First-principles data

| compound | case | functional | remark | ligand uptake energy (negative = exothermic) [eV] |
|---|---|---|---|---|
| SnF₄(001) facet | reaction SnBr3* + F* + HBr(g) → SnBr4* + HF(g) at a top Sn atom (originally bonded to 6 F), periodic surface cell, 1.65 nm² in area | HSE06-D3(BJ)//r2SCAN+rVV10 | not checked against measurements; a state may be metastable | -0.17 |